| compound | symmetry | system | theory | remark | result |
|---|---|---|---|---|---|
| CaMg11Pd | C2/m | neutral palladium monovacancy, 52 atoms/cell | r2SCAN+rVV10 | - | DOS near E_F (about ±0.4 eV) 0.457 states/eV per atom |
| ordered Mg0.375Zn0.625S | P3m1 | neutral zinc monovacancy (site 3 of 5), 48-atom simulation cell, with respect to the elemental phases | PET-OMat-S (machine-learned potential) | - | defect formation energy 3.89 eV |
| Ru5Co3Ge2Si6 | P4mm | - | MACE-MPA-0 (machine-learned potential) | - | C44 68.36 GPa; Poisson's ratio ν_H in the Hill approximation 0.357 |
| V3P | I-4 | neutral carbon interstitial, 32-atom simulation cell, with respect to the elemental phases | PBEsol | - | defect formation energy 0.94 eV |
| AgCuHgGeSe4 | I-4 | neutral Cu vacancy, 32-atom cell, from the pure elements | r2SCAN | - | defect formation energy 0.57 eV |
| Lu2SiO5 | P21/c | Li substituting for Si, 1 in 4 | PBEsol+U | - | net spin magnetization integrated over the cell 3 Bohr magnetons; maximum site-projected spin moment 0.699 Bohr magnetons |
| YCu2O4 | I41/a | - | r2SCAN | - | atomic volume 10.9 Å³/atom |
| K3Cl2I | P-3m1 | - | r2SCAN+D3(BJ) | - | hole conductivity effective mass (directional harmonic mean) 1.280 m₀ |
| MgPb2Se3 (10-10) | P-3m1 | 3.6 Å slab | HSE06 | - | ionization energy 5.09 eV |
| LaFAt2 | R3m | nanosheet, 3 monolayers | PET-MAD-S 1.6+D3(BJ) (machine-learned potential) | - | cleavage energy E_cl 0.29 J/m^2 |
| Sc4RhPdGa2 | R-3m | tungsten at the scandium position (next to 4 Ga, 3 Pd and 1 Rh), substituted fraction x = 1/16 | r2SCAN | - | ΔE_sub 2.55 eV |
| La2MnGaO6 | R-3 | - | CHGNet 0.3.0 (machine-learned potential) | doubtful: the cell and its end members may not have kept one structure | ΔE_mix vs. R-3c LaGaO3 and R-3c LaMnO3 10.64 meV per atom |